Simulation summary

When Ga3PSb2 (space group I-4m2, #119) is calculated with WC, the formation enthalpy is -0.2 eV per atom.
We ran DFT-r2SCAN on NbTaC (space group P3m1, #156) (10% unlike-species pairs, P3m1 ordering) (remark: doubtful: it includes the strain energy of another functional's geometry) and found that its formation enthalpy is -0.7 eV per atom.
Experiment gives AlN (hexagonal, P63mc) a formation enthalpy of -78.47 kcal/mol. We ran DFT-PBEsol on layered hexagonal AlN (space group P63/mmc) (started as P63/mmc) and found that its formation enthalpy is -1.4 eV per atom.
We ran DFT-PBE on Cd2RbAsSe (space group I-4m2, #119) and found that its formation enthalpy is -0.5 eV per atom.
We ran PET-OMAD-S (machine-learned potential) on TiWN (space group Cm) and found that its formation enthalpy is -1.0 eV per atom.
We ran PET-OMat-S (machine-learned potential) on Sn2Ag3Co3 (space group Pmm2, #25) and found that its formation enthalpy is 0.2 eV per atom.
When CuBi (space group P63/mmc, #194) is calculated with PET-OMat-S (machine-learned potential), the formation enthalpy is 0.1 eV per atom.
When Al3NP2 (space group P3m1) is calculated with DFT-PBE, the formation enthalpy is -0.6 eV per atom.
We ran DFT-PBEsol on Pb3Cu3VTi (space group P4mm, #99) and found that its formation enthalpy is 0.3 eV per atom.
We ran revTPSS on Si7C3 (space group R3m, #160) (remark: doubtful: it includes the strain energy of another functional's geometry) and found that its formation enthalpy is 0.1 eV per atom.
We ran DFT-PBE on Ga2Mn3Ho5 (space group I213, #199) and found that its formation enthalpy is -0.1 eV per atom.
When NbTaTe5 (space group Pm, #6) is calculated with DFT-PBE, the formation enthalpy is 0.0 eV per atom.
When PtSnSe4 (space group P-3m1) is calculated with r2SCAN+rVV10 (remark: doubtful: it relaxed to a cell whose proportions differ from the given one's by over 8%), the formation enthalpy is -0.4 eV per atom.
We ran DFT-PBEsol on RuW3CN3 (space group P3m1, #156) and found that its formation enthalpy is -0.1 eV per atom.
We ran DFT-PBE on Pd2Mg2LiNaH6 (space group P-3m1, #164) and found that its formation enthalpy is -0.2 eV per atom.
We ran MACE-MPA-0 (machine-learned potential) on AlGa2N2As (space group I-4m2) (remark: doubtful: it relaxed to a cell whose proportions differ from the given one's by over 8%) and found that its formation enthalpy is -0.5 eV per atom.